{"compound": "Co(CO)3(NO)/CoSi(100) adsorption system (Co/Si-terminated, 3.4 CO/nm² preadsorbed)", "system": "1.17 nm² cell", "method": "optB88-vdW//rev-vdW-DF2", "remark": "the same calculation in rev-vdW-DF2 missed its lab check on clean surfaces; an adsorbed state may be short-lived; it may split as it lands", "adsorbate binding energy (negative = attractive) [eV]": -2.06}
{"compound": "Al(CH3)3 on O-precovered Mo(110) (6.2 O/nm²)", "system": "1.12 nm² cell", "method": "rev-vdW-DF2", "remark": "this method missed its lab check on clean surfaces; an adsorbed state may be short-lived", "adsorbate binding energy (negative = attractive) [eV]": -1.37, "change in adsorption energy relative to the clean surface (positive = weaker binding) [eV]": 0.49}
{"compound": "SiMe3(NMe2) adsorbed on fluorinated bixbyite In2O3(111), with 10.1 F per nm²", "system": "coverage 0.56 per nm², intact", "method": "ωB97M-V//r²SCAN+rVV10", "remark": "not checked against measurements; one of several forms of this termination", "electronic adsorption energy ΔE_ads, exothermic negative [eV]": -1.42}
{"compound": "Me3SiH adsorption on bare Pd(111)", "system": "coverage 0.95 per nm², intact", "method": "rev-vdW-DF2", "remark": "the same calculation in r2SCAN+rVV10 missed its lab check; at best metastable, as a reacted form is lower in r2SCAN+rVV10", "electronic adsorption energy ΔE_ads, exothermic negative [eV]": -0.56}
{"compound": "HMe-amd/RuAl(110) (Al/Ru-terminated)", "system": "HMe-amd: N,N'-dimethylacetamidine", "method": "rev-vdW-DF2", "remark": "this method missed its lab check", "adsorbate binding energy (negative = attractive) [eV]": -2.07, "ΔEf (vs. CH4(g), NH3(g), H2(g)) [eV]": 2.48}
{"compound": "O2 on Cp-precovered Rh(211) (1.7 Cp/nm²)", "system": "1.78 nm² cell", "method": "RPBE//rev-vdW-DF2", "remark": "the same calculation in rev-vdW-DF2 missed its lab check on clean surfaces; it may split as it lands; the search may have missed a lower arrangement of the layer", "adsorbate binding energy (negative = attractive) [eV]": -1.74}
{"compound": "GaMe3 adsorbed on Ge(110), with one H on each top Ge atom", "system": "coverage 0.74 per nm², intact", "method": "ωB97M-V//r²SCAN+rVV10", "remark": "not checked against measurements", "electronic adsorption energy ΔE_ads, exothermic negative [eV]": -0.45}
{"compound": "clean InAs(110) with adsorbed CF2", "system": "coverage 0.64 per nm², intact", "method": "RPBE-D3//r²SCAN+rVV10", "remark": "the same calculation in r2SCAN+rVV10 missed its lab check; a bond of the surface opens", "electronic adsorption energy ΔE_ads, exothermic negative [eV]": -0.83}
{"compound": "SiH3OCH3 adsorbed on Si-terminated HfSi(210) (axes b < c < a)", "method": "RPBE//rev-vdW-DF2", "remark": "the same calculation in rev-vdW-DF2 missed its lab check", "adsorbate binding energy (negative = attractive) [eV]": -0.74, "formation energy w.r.t. CH4(g) + H2O(g) + SiH4(g) + H2(g) [eV]": 0.04}
{"compound": "NH2 adsorbed on fluorinated hexagonal La2O3(0001), with 15.0 F per nm²", "system": "coverage 0.83 per nm², intact", "method": "r²SCAN+rVV10", "remark": "not checked against measurements; one of several forms of this termination; the surface is metastable, as it has a lower form", "electronic adsorption energy ΔE_ads, exothermic negative [eV]": -0.75}
{"compound": "CH3F adsorbed on bare monoclinic HfO2(-111)", "system": "coverage 0.76 per nm², intact", "method": "HSE06-D3//r²SCAN+rVV10", "remark": "not checked against measurements", "electronic adsorption energy ΔE_ads, exothermic negative [eV]": -0.70}
{"compound": "AlCl3 adsorbed on Al/Rh-terminated RhAl(110) precovered with 15.8 Al per nm²", "system": "1.01 nm² cell", "method": "r²SCAN+rVV10//rev-vdW-DF2", "remark": "the same calculation in rev-vdW-DF2 missed its lab check on clean surfaces; the surface itself rearranges", "adsorbate binding energy (negative = attractive) [eV]": -1.79}
{"compound": "Br/MoSi2(112) (tetragonal, Si termination, O precoverage 12.1 nm⁻²)", "system": "1.24 nm² cell", "method": "optB88-vdW//rev-vdW-DF2", "remark": "the same calculation in rev-vdW-DF2 missed its lab check on clean surfaces; the surface itself rearranges; the layer rearranges into a higher form than its reference, and a lower one may exist; the layer has a lower arrangement that the search missed; may include a further rebuilding of the surface", "adsorbate binding energy (negative = attractive) [eV]": -3.33, "change in adsorption energy relative to the clean surface (positive = weaker binding) [eV]": -0.08}
{"compound": "IrCp(CO)2 adsorbed on Ir(211) precovered with 7.7 NH per nm²", "system": "1.82 nm² cell", "method": "r²SCAN+rVV10//rev-vdW-DF2", "remark": "the same calculation in rev-vdW-DF2 missed its lab check on clean surfaces", "adsorbate binding energy (negative = attractive) [eV]": -3.41}
{"compound": "clean ZrN(100) with adsorbed OH", "system": "coverage 0.73 per nm², intact", "method": "RPBE", "remark": "the same calculation in r2SCAN+rVV10 missed its lab check; the program warned about an electronic state", "electronic adsorption energy ΔE_ads, exothermic negative [eV]": -4.19}
{"compound": "Si3H8 at the Si-terminated (111) surface of CoSi2 precovered by 0.7 iPr-dad per nm²", "system": "1.49 nm² cell, iPr-dad: 1,4-diisopropyl-1,4-diazabutadiene", "method": "RPBE//rev-vdW-DF2", "remark": "the same calculation in rev-vdW-DF2 missed its lab check on clean surfaces", "adsorbate binding energy (negative = attractive) [eV]": 0.30}